Calculated properties

compound & symmetry & case & theory & remark & result \\
\hline
Pd2CuSn & Fm-3m & - & BEEF-vdW & - & enthalpy of formation -0.39 eV per atom \\
VSnIrS6 & Cm & - & PBEsol+DMFT & - & computed band gap 0.00 eV \\
PuFe$_{3}$B$_{2}$ & P6/mmm & - & MACE-MPA-0 (machine-learned potential) & - & frequency of the lowest Γ-point optical mode (negative values denote imaginary frequencies) 83.03 cm^-1 \\
CaLa2RhO6 & R-3 & - & vdW-DF-cx & - & computed band gap 0.00 eV \\
GeBiSbS$_{4}$ & - & nanosheet & hybrid DFT (HSE06) & doubtful & electron affinity 5.94 eV \\
Al$_{3}$B$_{3}$N$_{3}$SbP$_{2}$ & P31m & -0.75% biaxial strain in the (0001) plane & DD-r²SCANH & - & computed direct gap E$_{g}$,dir 1.485 eV; median of the optical transition energies 6.571 eV \\
Sc$_{3}$Zn$_{4}$Si$_{4}$ & Immm & -2.4% uniaxial strain along [010] & DFT (r2SCAN) & - & maximum first-shell Zn–neighbour separation r$_{max}$ 2.861 Å; avg. transverse strain ε$_{T}$ 0.698 % \\
Cu$_{2}$Ga$_{4}$S$_{6}$IBr & P1 & - & DFT (PBEsol) & - & computed direct gap E$_{g}$,dir 0.806 eV \\